Calculated properties

formula  system  method  remark  result
*MoOCl4 → *MoCl4 + *O on CO*-precovered Mo(321), 7.2 CO* nm⁻²  in-plane cell area 1.11 nm²  harmonic transition-state theory on RPBE//rev-vdW-DF2  the layer rearranges into a higher form than its reference, and a lower one may exist; it may split as it lands; the saddle has no imaginary mode on a rigid slab; may be too fast, as any rise to the separated fragments isn't counted; further bonds break past the saddle  log10 of the forward rate coefficient in s⁻¹ at 200 °C 10.2; log10 of the forward rate coefficient in s⁻¹ at 300 °C 10.6; log10 of the forward rate coefficient in s⁻¹ at 400 °C 10.9
reaction Ti(CH3NCH2)(N(CH3)2)Cl2* → Ti(N(CH3)2)Cl2* + CH3NCH2* on Si/Ti-terminated Ti5Si3(0001)  -  rev-vdW-DF2  this method puts whole depositions too far uphill; the program warned about an electronic state  reaction energy with each species adsorbed separately -1.07 eV
SiH2Cl adsorbed on Ni/Si-terminated NiSi(111) precovered with 8.6 CO per nm²  1.16 nm² cell  RPBE//rev-vdW-DF2  the same calculation in rev-vdW-DF2 missed its lab check on clean surfaces; the layer rearranges into a higher form than its reference, and a lower one may exist  ΔE_f (vs. SiH4(g), HCl(g), H2(g)) -0.07 eV; ΔE_ads relative to the clean surface (positive = weaker adsorption) 1.11 eV
reaction H3PO4 + GeH(OH)(SiH3)2 → H2O + P(O)(OH)2(OGeH(SiH3)2) in water  1 M undissociated species in pure water, implicit solvent only  DLPNO-CCSD(T)/CBS//B3LYP-D4 plus ωB97M-V/SMD solvation  checked against only a few measurements  Gibbs free energy of reaction at 25 °C -16.5 kJ/mol